DFT results

With DFT (r2SCAN), we obtain for CaCu4Si3 [P4/mmm] a lattice parameter a of 4.010 angstrom and a cell length c of 7.532 angstrom.
With hybrid DFT (HSE06), we obtain for Ag₂GeS₄Sr [I222] a lattice parameter a of 6.805 angstrom, a unit-cell edge length b of 6.975 angstrom, a cell length c of 7.706 angstrom, a ρ of 4.579 g/cm^3, a ⟨d_NN⟩ of 2.408 angstrom and a shortest interatomic distance of 2.217 angstrom. In experiments on Ag2GeS4Sr (tetragonal, I-42m), the density is 4.688 g/cm³ (calculated from X-ray cell).